Computed values

r²SCAN run on amorphous In-Ga-Zn oxide (In:Ga:Zn = 4:2:3), O atom (bonded to 1 In and 2 Ga; 2.84 Å from the defect) at interstitial H (charge -1; as H on metal; nearest metals Zn at 1.7 Å, In at 2.0 Å, Ga at 2.5 Å, Zn at 3.0 Å and In at 3.1 Å) (remark: such values missed their lab check; a learned potential made the glass; usually not the lowest form at this charge; includes a lasting rearrangement of the glass) finished: quadrupole coupling C_Q of ¹⁷O = 5.08 MHz, field-gradient asymmetry η = 0.53
CCSD(T)//ωB97X-D3(BJ) run on the gas-phase dissociative electron attachment e⁻ + SiHMeCl → SiHCl⁻ + CH3 (remark: not checked against measurements) finished: thermochemical threshold energy at 0 K = 1.28 eV
r²SCAN ΔSCF on r²SCAN+rVV10 geometries run on OH-terminated α-quartz SiO2(0001) with 9.7 OH nm⁻² as geminal silanols, C atom (in C12H31N4W; bonded to 3 H and C; one of 6 alike) of reacted W(NtBu)2(NMe2)2 (turned into C12H31N4W (with H from the slab, on O)), at a coverage of 0.70/nm² (remark: its lab check passed, but had no case like this; other products may be lower) finished: core-level C 1s binding energy (from the vacuum level of the adsorbate-free surface, calibrated to one measured line) = 290.02 eV
transition-state theory on optB88-vdW//r²SCAN+rVV10 run on Ru (0001), bare, reaction [C5H14NSi]* + HfCpCl3 → Cl* + [C5H14NSi]Hf(C5H5)Cl2* (HfCpCl3 = trichloro(cyclopentadienyl)hafnium) at a full inhibitor layer of (dimethylamino)trimethylsilane (bound by SiMe3(NMe2) → SiC5H14N* + ½ H2; 1.9 per nm²), 1.57 nm² periodic slab, gas held at 10 Pa (remark: not checked against measurements; an unconfirmed saddle; the product can fall back, so it assumes a further step that takes 1 s; with estimated vibrations) finished: log10 of the net rate per site in s⁻¹, ignoring competing reactions (150 °C) = -14.0, log10 of the net rate per site in s⁻¹, ignoring competing reactions (250 °C) = -14.1, log10 of the net rate per site in s⁻¹, ignoring competing reactions (350 °C) = -14.2
r²SCAN+rVV10//rev-vdW-DF2 run on HBr* on W(110) (remark: the same calculation in rev-vdW-DF2 missed its lab check) finished: adsorption energy (negative if bound) = -0.53 eV
r²SCAN run on Cl substituting for Al at the coincidence interface of NiAl(110) with Ru(0001), substituting on the most compressed Al site, one solute atom per 0.93 nm², matched at 8:15 surface cells, rotated by 30°, Ru strained by -0.2% and -2.2% (remark: not checked against measurements; an idealized interface, with no sites tried inside the Ru) finished: segregation energy from a substitutional site in bulk NiAl (negative if bound) = -0.39 eV
ωB97M-V//PBE0-D3(BJ) run on gas-phase reaction NbMe5 + H2O → NbMe4(OH) + CH4 (remark: not checked against measurements; the barrier from the reactants' complex may be much higher) finished: activation enthalpy at 298 K (one step, from separated reactants) = 14.2 kJ/mol, Gibbs energy of activation at 298 K and 1 bar (one step, from separated reactants) = 64 kJ/mol, Gibbs energy of activation at 500 K and 1 bar (one step, from separated reactants) = 96 kJ/mol, Gibbs energy of activation at 700 K and 1 bar (one step, from separated reactants) = 128 kJ/mol
HISS run on missing O atom near the interface of amorphous Al2O3 with amorphous InGa3Zn2O8, 2.6 Å into the amorphous InGa3Zn2O8 from interface 1, total charge 0, reaction: the O vacancy + H2 → 2 H on its cations (remark: one path at one site in one model; not checked against measurements) finished: energy of the initial state relative to the neutral site alone and H2 in the gas = 0.36 eV, energy of the transition state relative to the neutral site alone and H2 in the gas = 1.53 eV, energy of the final state relative to the neutral site alone and H2 in the gas = 0.06 eV